Within DFT-PBEsol, β-quartz germanium oxide is found to have a relative total energy (Pccn phase taken as zero) of 8.67 meV per atom.
WCrB8 in C2/m was studied in DFT (LDA), where its theoretical band gap Eg equals 0.00 eV.
Within SevenNet-l3i5 (machine-learned potential), rhombohedral VTa4C5 in R-3m is found to have a formation enthalpy of -0.59 eV per atom.
Within DFT-PBEsol, trigonal ordered Cd0.25Hg0.75S0.5Se0.5 in P3m1 is found to have a cell volume per atom of 27.1 Å³ per atom.
An ultrathin sheet of GeSSe (biaxially strained in plane by +3%) was studied in PW91 (remark: doubtful), where its IP equals 6.46 eV.
trigonal MoSeTe in P3m1 was studied in rev-vdW-DF2, where its volumetric mass density equals 7.334 g/cm3, its mean nearest-neighbor separation equals 2.611 angstrom, its length of lattice vector a equals 3.419 angstrom and its unit-cell parameter c equals 27.07 angstrom.
Within DFT-r2SCAN, orthorhombic Co5Fe3 in Pmm2 is found to have a magnetic moment of 2.01 Bohr magnetons per atom.
orthorhombic Cd3SSeTe in Imm2 (biaxial ε∥ = -1%, (001) plane) was studied in PET-OMAD-S (machine-learned potential), where its cell volume per atom equals 28.7 Å³ per atom.
rorisite (CaFCl) in P4/nmm (at 10 GPa) was studied in DFT-PBEsol, where its volumetric strain equals -11.48 %.
Within PET-OMat-S (machine-learned potential), tetragonal VBaSb2 in I4/mmm is found to have a formation enthalpy of -0.43 eV per atom.
rhombohedral Al2CuTi in R3m was studied in PET-OMat-S (machine-learned potential), where its shear modulus (VRH average) equals 37.83 GPa, its polycrystalline Young's modulus (Hill) equals 100.9 GPa, its elastic constant C11 equals 140.5 GPa, its elastic constant C12 equals 98.49 GPa, its elastic constant C13 equals 48.02 GPa and its elastic constant C33 equals 246.2 GPa.
monoclinic ordered Sn0.125Si0.875C in Pm (biaxial ε∥ = +1.5%, (001) plane) was studied in GFN1-xTB (tight binding), where its theoretical Eg^dir equals 2.236 eV.
Within DFT-PBE, cubic PbSiO4 in F-43m is found to have a polycrystalline longitudinal sound velocity of 5.213 km s⁻¹.
Within DFT-PBEsol, monoclinic Sn2In2Cu in C2/c (-3% uniaxial strain parallel to [010]) is found to have an electronic density of states near the Fermi level (within about 0.2 eV) of 0.406 states/eV per atom and a strain energy of 5.997 meV per atom.
tetragonal HfCo2Si2 in I4/mmm was studied in DFT-PBEsol (remark: without LO-TO splitting), where its ω_max(Γ) equals 536 cm⁻¹.
rhombohedral MoSTe in R3m (biaxial ε∥ = -3%, (0001) plane) was studied in PBE0, where its theoretical Eg^dir equals 2.276 eV.